Calculations on thermal ALD of RuAl on Al-terminated RuAl(100) from Ru(chd)(CO)3, then AlH3(N(CH3)3) (doses: 10 Pa for 2 s then 100 Pa for 10 s, with 5 s purges, chd: 1,3-cyclohexadiene) with a mean-field microkinetic model on rev-vdW-DF2 (worse than guessing on published processes) (remark: this model missed its lab check; growth from the precursor alone may be false; the model has no sink for the precursor's carbon, so any that stays limits growth; some by-products' volatility is assumed; no growth of RuAl, with solid C favoured; that may be false, as this functional puts deposition too far uphill; not yet steady) yield a net GPC (Al, 100 °C) of 0.0068 atoms/nm² and a net GPC (Ru, 100 °C) of 0.00 atoms/nm².